LC-ωPBE-D3(BJ)/SMD//B3LYP-D4 with no outer waters and a literature proton hydration energy predicts that the acid dissociation [Ta(C₆H₄O₂)(OH)₃(H₂O)] ⇌ [TaO(C₆H₄O₂)(OH)₂(H₂O)]⁻ + H⁺ in water (ligand, in any protonation state: catecholate) (remark: the same calculation in ωB97M-V/SMD missed its lab check; the method's mean absolute error on like measurements is 4.1 log units) has an acid dissociation exponent at 25 °C of 6.8.
r2SCAN-D4/SMD//B3LYP-D4 with no outer waters and a literature proton hydration energy predicts that the acid dissociation [HfF₃(OH)(H₂O)₂] ⇌ [HfF₃(OH)₂(H₂O)]⁻ + H⁺ in water (remark: the same calculation in ωB97M-V/SMD missed its lab check; the method's mean absolute error on like measurements is 4.0 log units) has an acid dissociation exponent at 25 °C of 5.6.
r2SCAN-D4/SMD//B3LYP-D4 with 12 explicit outer waters gives the acid–base equilibrium [Mn(NH₂OH)(H₂O)₅]²⁺ ⇌ H⁺ + [Mn(NH₂OH)(OH)(H₂O)₄]⁺ in aqueous medium (ligand, in any protonation state: hydroxylamine) (remark: the same calculation in ωB97M-V/SMD missed its lab check; the method's mean absolute error on like measurements is 2.6 log units) an acid dissociation exponent at 25 °C of 6.1.
DLPNO-CCSD(T)/CBS//B3LYP-D4 plus ωB97M-V/SMD solvation with no outer waters and a literature proton hydration energy predicts that the aqueous-phase deprotonation step [MoO₂(OH)₂(H₂O)] → [MoO₃(OH)]⁻ + H₂O + H⁺ (remark: the same calculation in ωB97M-V/SMD missed its lab check; the method's mean absolute error on like measurements is 4.4 log units) has an acid dissociation exponent at 25 °C of -1.0.
LC-ωPBE-D3(BJ)/SMD//B3LYP-D4 with no outer waters and a literature proton hydration energy predicts that the aqueous equilibrium [Fe(C3H2O4)(H2O)4]⁺ ⇌ [Fe(C3H2O4)(OH)(H2O)3] + H⁺ (ligand, in any protonation state: malonate) (remark: the same calculation in ωB97M-V/SMD missed its lab check; the method's mean absolute error on like measurements is 4.1 log units) has an acid dissociation exponent at 25 °C of 2.2.
r2SCAN-D4/SMD//B3LYP-D4 with 12 explicit outer waters predicts that the solution-phase equilibrium [Ru(C₆H₄O₂)(H₂O)₄]⁺ ⇄ [Ru(C₆H₄O₂)(OH)(H₂O)₃] + H⁺ (solvent: water) (ligand, in any protonation state: catecholate) (remark: the same calculation in ωB97M-V/SMD missed its lab check; the method's mean absolute error on like measurements is 2.6 log units) has an acid dissociation exponent at 25 °C of 3.2.
LC-ωPBE-D3(BJ)/SMD//B3LYP-D4 with no outer waters and a literature proton hydration energy predicts that the acid–base equilibrium [Sn(C₃H₄N₂)(H₂O)₃]²⁺ ⇌ H⁺ + [Sn(C₃H₄N₂)(OH)(H₂O)₂]⁺ in aqueous medium (ligand, in any protonation state: pyrazole) (remark: the same calculation in ωB97M-V/SMD missed its lab check; the method's mean absolute error on like measurements is 4.1 log units) has an acid dissociation exponent at 25 °C of 0.3.
ωB97M-V/SMD//B3LYP-D4 with 12 explicit outer waters predicts that the acid dissociation [ZrF₂(OH)₂(H₂O)₂] ⇌ [ZrF₂(OH)₃(H₂O)]⁻ + H⁺ in water (remark: this method missed its lab check; the method's mean absolute error on like measurements is 1.6 log units) has an acid dissociation exponent at 25 °C of 6.1 and a standard Gibbs free energy of reaction at 25 °C of 34.9 kJ mol⁻¹.
ωB97M-V/SMD//B3LYP-D4 with no outer waters and a literature proton hydration energy gives aqueous dissociation ([Mn(HO₂)(H₂O)₅]^2+ = [Mn(O₂)(H₂O)₄]^+ + H₂O + H^+) (ligand, in any protonation state: peroxide) (remark: this method missed its lab check; the method's mean absolute error on like measurements is 4.1 log units; spin-contaminated) an acid dissociation exponent at 25 °C of -6.7 and a standard Gibbs free energy of reaction at 25 °C of -38.2 kJ mol⁻¹.
PBE0-D3(BJ)/SMD//B3LYP-D4 with 12 explicit outer waters predicts that the acid dissociation C₅H₁₀NO₄⁺ ⇌ C₅H₉NO₄ + H⁺ in water (ligand, in any protonation state: L-glutamate) (remark: the method's mean absolute error on like measurements is 1.6 log units) has an acid dissociation exponent at 25 °C of 1.2.
ωB97M-V/SMD//B3LYP-D4 with no outer waters and a literature proton hydration energy gives the aqueous equilibrium [Ni(SO4)(H2O)5] ⇌ [Ni(SO4)(OH)(H2O)4]⁻ + H⁺ (ligand, in any protonation state: sulfate) (remark: this method missed its lab check; the method's mean absolute error on like measurements is 4.1 log units) an acid dissociation exponent at 25 °C of 12.4 and a standard Gibbs free energy of reaction at 25 °C of 70.9 kJ mol⁻¹.
PBE0-D3(BJ)/SMD//B3LYP-D4 with no outer waters and a literature proton hydration energy gives [Y(HO₂)₂(H₂O)₅]⁺ = [Y(HO₂)₂(OH)(H₂O)₃] + H₂O + H⁺ (aqueous) (ligand, in any protonation state: peroxide) (remark: the same calculation in ωB97M-V/SMD missed its lab check; the method's mean absolute error on like measurements is 4.1 log units) an acid dissociation exponent at 25 °C of 10.6.
ωB97M-V/C-PCM//B3LYP-D4 with no outer waters and a literature proton hydration energy predicts that the solution-phase equilibrium [Ni(C₃H₃O₄)(H₂O)₄]⁺ ⇄ [Ni(C₃H₂O₄)(H₂O)₄] + H⁺ (solvent: water) (ligand, in any protonation state: malonate) (remark: the same calculation in ωB97M-V/SMD missed its lab check) has an acid dissociation exponent at 25 °C of -0.2.
LC-ωPBE-D3(BJ)/SMD//B3LYP-D4 with no outer waters and a literature proton hydration energy gives the deprotonation of aqueous [Al(H₂O)₆]³⁺ to give [Al(OH)(H₂O)₅]²⁺ and H⁺ (remark: the same calculation in ωB97M-V/SMD missed its lab check; the method's mean absolute error on like measurements is 4.1 log units) an acid dissociation exponent at 25 °C of 0.0.
r2SCAN-D4/SMD//B3LYP-D4 with 12 explicit outer waters predicts that the loss of H⁺ from CH₂O₂ to give CHO₂⁻ in water (ligand, in any protonation state: formate) (remark: the method's mean absolute error on like measurements is 2.0 log units) has an acid dissociation exponent at 25 °C of 0.7.
PBE0-D3(BJ)/SMD//B3LYP-D4 with 12 explicit outer waters gives the aqueous deprotonation C₂H₇O₇P₂⁻ → C₂H₆O₇P₂²⁻ + H⁺ (ligand, in any protonation state: 1-hydroxyethane-1,1-diphosphonate) (remark: the method's mean absolute error on like measurements is 1.6 log units) an acid dissociation exponent at 25 °C of 0.8.